Compound  Symmetry  System  Theory  Remark  Electron affinity [eV]
NbAlCa₂O₆  P2₁/c, #14  (010) facet, 5.4 Å film  HISS  -  1.24
CdNa₂GeO₄  I-4, #82  (100) facet, 7.7 Å film  HSE06  -  4.01
ordered PbS₀.₅Te₀.₅  C2/m, #12  (001) facet, 7.2 Å film  r²SCAN+rVV10  -  3.89
Hf3S3Se2Te  Cm  sheet, 1 layer  LDA  doubtful  5.21
GaInSSe  Pmn2₁, #31  (110) facet, 11.8 Å film  PBEsol  doubtful: the cells may differ in a second way, such as a distortion that only some of them made, so their differences needn't come from the stated change  3.92
PbAg₂Br₄  C2/m, #12  (110) facet, 8.5 Å film  HSE03  -  3.17
ScSbSe₃  -  atomically thin sheet  HSE06  -  4.40
Cu₃VO₆  Cmc2₁, #36  (110) facet, 13.2 Å film  r2SCAN  -  6.07
AlB₃N₄  R3m, #160  (11-20) facet, 5.4 Å film  WC  -  2.37
barium zincate  Pna2₁, #33  (100) facet, 9.5 Å film  HSE06  -  0.78
tungsten ditelluride  -  atomically thin sheet  HSE06  -  3.60
U₄O₈BrCl₃  -  atomically thin sheet  PBEsol  doubtful  5.67